Calculated properties

Compound & Space group & Case & Method & Remark & Result \\
\hline
amorphous oxide of In and Ga in the atomic ratio 1:2 & - & Ga atom (bonded to 5 O; 3.15 Å from the defect) at interstitial H (charge -1; as H on metal; nearest metals Ga at 1.7 Å, In at 1.9 Å, Ga at 3.1 Å, Ga at 3.2 Å and In at 3.2 Å) & DFT-r2SCAN & such values missed their lab check; a learned potential made the glass; usually not the lowest form at this charge; includes a lasting rearrangement of the glass; the sign means little, as η is near 1 & C_Q (e²qQ/h) of ⁷¹Ga 7.9 MHz; asymmetry η$_Q$ of the quadrupole coupling tensor 0.99 \\
polar Pca2₁ HfO$_2$ with cation-site fractions of 6.25% Sr and 6.25% Mo & - & zero external stress, single Hf$_{28}$Sr$_2$Mo$_2$O$_{64}$ SQS cell, concerted ferroelectric switching via tetragonal geometry & DFT-r2SCAN & the same calculation in r2SCAN+rVV10 missed its lab check; real films switch at far lower fields & E$_c$ (intrinsic, max. path slope, forward) 5.2 MV/cm; E$_c$ (intrinsic, max. path slope, backward) 7.3 MV/cm \\
clean (100) surface of TiN & - & intact adsorbed MoOCl4, surface coverage 0.86 nm⁻² & r2SCAN on r2SCAN+rVV10 geometries & partly dissociated, with a bond stretched by over 18%; may be in another magnetic state & work function of the adsorbate-covered surface 5.12 eV \\
cubic Al$_3$Sc (scandium trialuminide) & #221 & randomly placed Cl atoms on Al sites, 12.0 defects per 100 lattice sites, i.e. 16% of the Al sublattice & r2SCAN on PBEsol geometries & many defects may have changed form on relaxing & approximate Sc share of the projected DOS at the Fermi level 66 %; approximate Al share of the projected DOS at the Fermi level 28 %; approximate Cl share of the projected DOS at the Fermi level 7 % \\
H interstitial defect near the Al$_2$SiO$_5$–GaN(0001) interface & - & N-face (000$\bar{1}$) GaN/Al$_2$SiO$_5$ interface 2, 5.1 Å on the GaN side, bonded to 1 N in charge state +1, to 3 Ga in charge state -1 & DFT-HSE06 & one site in one model & net spin magnetic moment in charge state +1 0.00 μB; H–N bond length, the shortest bond of the H atom, in charge state +1 1.005 Å; IAO charge of the H atom, charge state +1 0.25 e \\
monoclinic zirconia & #14 & Ag-for-Zr substitution, μ$_{tot}$(q = +1) = 0 μB, μ$_{tot}$(q = 0) = 1 μB & DD-r2SCAN & the same atoms are lower as another defect; the spin is unsure; one charge is never the lowest (negative U); such values missed their lab check & vertical emission energy for radiative electron capture at charge state +1 2.71 eV \\
ferroelectric orthorhombic (Pca2_1) HfO$_2$(001) sandwiched between CoAl(110) electrodes under short-circuit conditions & - & thickness 8 cation planes, CsCl-structured CoAl strained in plane to the ferroelectric, atomically sharp interfaces, monodomain, polarization with respect to the cubic fluorite phase & LDA on r2SCAN+rVV10 geometries & the same calculation in r2SCAN+rVV10 missed its lab check; the electrode is strained by up to 7.3%; includes any change in the interface's bonding & Φ$_n$(P away from electrode) − Φ$_n$(P toward electrode) -1.18 eV \\
formation of Ga(CH$_3$CH)(C$_2$H$_5$)$_2$ and CHF$_3$ from Ga(C$_2$H$_5$)$_3$ and CF$_3$ via gas-phase abstraction & - & - & ωB97X-D3(BJ) & - & S(products) − S(reactants) at 298 K and 1 bar 5.7 J/(mol K); ΔZPE of reaction 1.2 kJ/mol \\
reaction H2* → 2 H* on Si-terminated PtSi(011) (axes b < a < c) precovered with 11.4 F per nm² & - & periodic surface cell of 1.58 square nanometres & harmonic transition-state theory on optB88-vdW//rev-vdW-DF2 & the same calculation in rev-vdW-DF2 missed its lab check on clean surfaces' barriers; the layer has a lower arrangement that the search missed; the surface itself rearranges; counts from the reactant's rearranged layer; the search may have missed a lower arrangement of the layer; may include a further rebuilding of the surface; the layer is metastable & common logarithm of the reaction probability per surface collision from the gas phase at 300 °C, layer blocking not included -14.7 \\
Te-doped In$_2$O$_3$ (Ia-3, 9.5×10²⁰ cm⁻³, 3.12% of In sites substituted) & - & uncharged dopants in a regular array, each next to 6 oxygen atoms, r2SCAN lattice as before doping, point symmetry 3 at the dopant, SOC ignored & HSE06 on r2SCAN geometries & not checked against measurements; another form is close in energy, and other methods may prefer it; one dopant per cell can't show mixed charge states & free electrons per dopant 1 \\
germanium-silicon bond oxidation by an aqueous etchant of H$_2$O$_2$ plus HCl in the GeH$_2$(OH)-SiH$_3$ cluster used to model SiGe & - & stepwise oxidation mechanism, with 3 additional explicit waters, etchant as a preformed complex at 1 M & ωB97M-V/SMD//B3LYP-D4 & this method missed its lab check; ωB97M-V's barriers for Ge and SiGe are far above those from measured etch rates & overall free-energy barrier ΔG‡ (25 °C, largest climb from the reactants or any earlier minimum) 87.2 kJ/mol; log10 k (Eyring, per bond, k in s⁻¹, 25 °C, 1 M preassociated etchant) -2.5 \\
OH-saturated 4H-SiC(0001), each outermost Si carrying one OH & - & ordered monolayer of the silanetriol C11H26O3Si (O-H* + R-Si(OH)3 → O-Si(OH)2R* + H2O, R = undecyl), 4.07 × 10¹⁴ molecules/cm², 1 per cell & rev-vdW-DF2 & this kind of calculation missed its lab check; on the hexagonally stacked one of this polytype's two terraces; such changes were mostly too negative; the silanes aren't cross-linked; the uncoated slab has two close forms, which differ in work function & WF shift vs. uncoated substrate (flat-band vacuum-level step) 0.73 eV \\
TS4 of Si-O bond breaking in Si(OSiH$_3$)F$_2$-OSiH$_3$ (SiO$_2$ cluster model) by F⁻ anion in water & - & 2 further explicit waters, etchant at 1 mol/L, associative path; at this point: Si-O breaks & B3LYP-D4/C-PCM & - & silicon–oxygen separation along the bond to the leaving group 2.453 Å; magnitude of the imaginary vibrational frequency 46 1/cm \\
HfO2 & Pca21 & Al on Hf's site next to a vacancy of O, charge 0, spin 1/2, on the O site with 4 Hf at a mean 2.18 Å, about C1 symmetry, nucleus: Hf with 6 O at 2.03 to 2.21 Å, with the most spin & PBEsol on HSE06 geometries & hardly checked against measurements for such a metal; the electron may be partly the host's own; the orbital term is left out, and may be large; the isotropic part lacks core polarization & ¹⁷⁷Hf Fermi contact hyperfine interaction 147 MHz; axial part (A∥ − A$_{iso}$)/2 of the ¹⁷⁷Hf hyperfine tensor 11.4 MHz \\
am-Ga$_2$O$_3$ & - & O atom (neighbours Ga at 1.91 Å (which has 5 O), Ga at 1.92 Å (4 O), Ga at 1.96 Å (4 O); 2.16 Å from the defect) at an O vacancy (charge +2; the missing O was bonded to 3 Ga; nearest metals Ga at 1.9 Å, Ga at 2.4 Å, Ga at 2.7 Å, Ga at 3.0 Å and Ga at 3.2 Å) & r2SCAN ΔSCF & not checked against measurements; a learned potential made the glass; without the cell's charged background, about 0.2 eV higher per unit of positive charge & O 1s chemical shift in binding energy, referenced to the average of all O sites in the defect-free film 0.67 eV \\
vacuum-separated ZrO$_2$ (101) slab containing 6 cation planes and constructed from the tetragonal structure (space group P42/nmc) & - & indices based on a 3.6 × 3.6 × 5.2 Å cell, 2 H$_2$O uptake on each face, 2 La on the Zr sublattice with 1 O vacancy per 45 Å² cell, dopants in the innermost layers & r2SCAN on r2SCAN+rVV10 geometries & not checked against measurements & La solution energy with hexagonal La$_2$O$_3$ as reactant and monoclinic ZrO$_2$ as product 0.110 eV per La \\
zinc blende Si$_{0.5}$Ge$_{0.5}$ & - & pair made of a Ga-for-Si substitution and an interstitial H atom, an ordered alloy, charge -1, spin 1/2, about Cs symmetry, nucleus: Si with 4 Ge at 2.39 to 2.40 Å, 8.23 Å from the atom with the most spin, mean of 2 alike & PBEsol on HSE06 geometries & this charge is never the stable one; probably depends on the cell's size & integrated spin magnetization in the atom's Voronoi volume 0.012 electrons \\
α-cristobalite SiO2(101) with 4.9 single silanols per nm² & - & N atom (in a molecule with no bond to the surface; bonded to H and 2 C; accepting an H bond from O, donating an H bond to O) of intact adsorbed HNEtMe, coverage 0.61 per nm² & r2SCAN ΔSCF on r2SCAN+rVV10 geometries & not checked against measurements; at best metastable, as a reacted form is lower & core-level N 1s binding-energy shift (relative to N bonded to H and 2 C in gaseous HNEtMe) 0.79 eV; initial-state part of the N 1s shift (relative to N bonded to H and 2 C in gaseous HNEtMe) 1.73 eV; final-state (screening) part of the N 1s shift (relative to N bonded to H and 2 C in gaseous HNEtMe) -0.94 eV \\
H-transfer step from adsorbed CH$_3$CH$_2$CH$_2$CH$_3$ to the Ir(100) surface, CH$_3$CH$_2$CH$_2$CH$_3$* → CH$_3$CH$_2$CH$_2$CH$_2$* + H* & - & - & RPBE//rev-vdW-DF2 & the reactant is unbound in this method, so this means little & E$_{TS}$ − E$_{IS}$, with the adsorbed reactant as initial state 0.60 eV \\
ordered Hf$_{0.5}$Zr$_{0.5}$O$_2$ & #7 & pair made of a Ta-for-Hf substitution and an O vacancy defect, polar orthorhombic phase, Hf and Zr in alternate (001) planes, charge 0, spin 1/2, on the O site with 2 Hf and 2 Zr at a mean 2.19 Å, about C1 symmetry, nucleus: Zr with 6 O at 2.07 to 2.21 Å, 3.32 Å from the atom with the most spin & DFT-HSE06 & not checked against measurements & quadrupole interaction constant eQV_zz/h for zirconium-91 -40.5 MHz; asymmetry of the EFG tensor 0.24 \\
zincblende Zn$_{0.67}$Mg$_{0.33}$O with 4.17% Ce and 4.17% charge-compensating vacancies on the cation sublattice & - & fully relaxed, single Zn$_{28}$Mg$_{16}$Ce$_2$O$_{48}$ SQS & HSE06 on r2SCAN+rVV10 geometries & this method missed its lab check & computed bandgap (counting any defect levels) 2.53 eV \\
wurtzite zinc oxide & - & pair made of a Li-for-Zn substitution and a S-for-O substitution, charge 0, spin 1/2, about Cs symmetry, nucleus: Zn with 3 O at 1.93 to 1.95 Å and 1 S at 2.30 Å, 2.3 Å from the atom with the most spin & r2SCAN on HSE06 geometries & this charge is never the stable one & eQV_zz/h (⁶⁷Zn) 16.9 MHz; integrated spin magnetization in the atom's Voronoi volume 0.014 electrons \\
amorphous phase of In-Ga-Zn-O with 1:2:1 cation stoichiometry & - & Ga atom (neighbours O at 1.84, 1.89, 1.94, 2.04 and 2.04 Å; nearest metal Zn at 2.83 Å; 4.02 Å from the defect) at an O vacancy with one H 2.0 Å away (charge 0; as H on metal; the missing O was bonded to 2 Ga and 1 Zn; the metals nearest to the vacant site are Ga at 1.6 Å, Zn at 2.1 Å, Ga at 2.3 Å, Ga at 3.1 Å and Zn at 3.1 Å) & HSE06 on r2SCAN geometries & not checked against measurements; a learned potential made the glass; this method's Ga and In couplings were 30 to 70% too small in two measured radicals; the isotropic part lacks core polarization; this form is never the stable one in HSE06 & isotropic ⁶⁹Ga hyperfine interaction A$_{iso}$ 24.7 MHz; smallest-magnitude principal component of the ⁶⁹Ga HFC tensor 22.6 MHz; ⁶⁹Ga hyperfine principal value (intermediate in magnitude) 23.1 MHz; principal ⁶⁹Ga hyperfine coupling constant of largest magnitude 28.4 MHz \\
Ru substituting for Si at the tetragonal MoSi$_2$(110)/Ti-terminated TiN(111) coincidence interface & - & area per solute 0.71 nm², supercell with 4:9 surface cells, rotation angle 0.1°, in-plane strains in TiN of 0.9% and 0.6% & DFT-r2SCAN & not checked against measurements; an idealized interface, with no sites tried inside the TiN; may not be fully relaxed & solute binding energy at the most stable site relative to a substitutional site in bulk MoSi$_2$, negative if bound -2.66 eV \\
CuInP2S6-type monolayer of CuGaP2Se6 in its polar form & - & the polar form is taken with its dipole pointing up, in an applied vertical field D/ε0, positive upward, atoms held fixed, steps are vacuum above minus below, without the applied field's own drop & DFT-PBEsol & not checked against measurements & dipole potential step at E$_{ext}$ = 2 V/nm 1433.8 mV \\
reaction Ni(iPr-dad)2* → Ni(CH3CH(CH3)NCHCHNC(CH3)CH3)(iPr-dad)* + H* on Ni(111) & - & iPr-dad: 1,4-diisopropyl-1,4-diazabutadiene & r2SCAN+rVV10//rev-vdW-DF2 & the same calculation in rev-vdW-DF2 missed its lab check; its magnetic state may differ from rev-vdW-DF2's; the barrier may be far too high, as the path may not begin at the reactant's lowest pose & E$_{TS}$ − E$_{IS}$, with the adsorbed reactant as initial state 0.53 eV; transition-state energy relative to the gas-phase reactant -3.14 eV \\
aqueous [Sr(C6H6O7)(H2O)6] & - & dodecahedral, singlet, ligand bound by 2 carboxyl O, protonated at alcohol O and carboxyl O; ligand, in any protonation state: citrate & ωB97M-V/SMD//B3LYP-D4 with no outer waters & - & E$_{HOMO}$ -9.705 eV; E$_{LUMO}$ (possibly a diffuse state) 0.395 eV; continuum-model energy of solvation -343.7 kJ/mol; net dipole moment 38.47 D \\
cubic C (carbon) & #227 & substitutional Sb impurity, charge 0, spin 1/2, about C3v symmetry, nucleus: C with 4 C at 1.53 to 1.55 Å, 4.39 Å from the atom with the most spin, mean of 3 alike & DFT-HSE06 & the cell is far too small for this state & ¹³C isotropic hyperfine parameter a$_{iso}$ 39.6 MHz; dipolar part of the ¹³C hyperfine interaction, (A∥ − A$_{iso}$)/2 0.46 MHz; integrated spin magnetization in the atom's Voronoi volume 0.009 electrons; spin-up minus spin-down s occupation in the atom's PAW sphere 0.005 electrons; N$_p$↑ − N$_p$↓ in the atom's PAW sphere 0.001 electrons \\
W(110) with an adatom & - & 1.77 nm² cell & r2SCAN+rVV10 & - & vacuum level relative to the Fermi level 4.59 eV \\
adsorbate-free GaAs(110) & - & reaction AlMe3 → AlMe2* + Me* (dissociative adsorption), 1.35 nm² simulation cell & RPBE//r2SCAN+rVV10 & r2SCAN+rVV10 missed its lab check on barriers & surface reaction barrier from the adsorbed reactant, E$_{act}$ 0.12 eV; saddle-point energy relative to the separated reactants 0.11 eV; reverse reaction barrier 0.11 eV \\
WO$_2$Cl$_2$ + HF → WO(OH)Cl$_2$F (addition, gas phase) & - & - & transition-state theory with Eckart tunneling on CCSD(T)//ωB97X-D3(BJ) & not checked against measurements; part of the path wasn't followed, so the barrier may be higher; may be far slower at low pressure; its basis overbinds saddles with such heavy atoms, so the barrier is probably too low & log10 k$_{HPL}$ at 100 °C (k in cm³/molecule/s) -18.9; log10 k$_{HPL}$ at 200 °C (k in cm³/molecule/s) -17.7; log10 k$_{HPL}$ at 300 °C (k in cm³/molecule/s) -16.9; log10 k$_{HPL}$ at 400 °C (k in cm³/molecule/s) -16.4 \\
orthorhombic MoN (molybdenum mononitride) & #62 & dissolved In, Δμ$_i$ ≤ 0 and vacancy E$_f$ ≥ 0 as the only bounds on the rich limits, no limits from other compounds & RPBE on r2SCAN geometries & not checked against measurements; the perfect host can distort, which makes this less sure; this route is in doubt & Mo-rich equilibrium activation enthalpy of interstitial diffusion, with its most stable site as the zero of energy 10.12 eV; N-rich equilibrium activation enthalpy of interstitial diffusion, with its most stable site as the zero of energy 10.56 eV \\